DFT results

α-cristobalite SiO2(101) with 4.9 single silanols per nm², band of the O-H stretch of hydrogen-bonded OH bonded to Si (the lower in wavenumber of 2 such; one mode per cell) at the reacting site after the step O-Ru(C5H5)(CO)2* + H2O → O-Ru(OH)(CO)2* + CpH (earlier: RuCpEt(CO)2 binds at O-H and loses Et as C2H6), 1.6 nm² cell by rev-vdW-DF2 (remark: not checked against measurements; the product may have lower forms) -> IR intensity per cell with the field normal to the surface 490 km/mol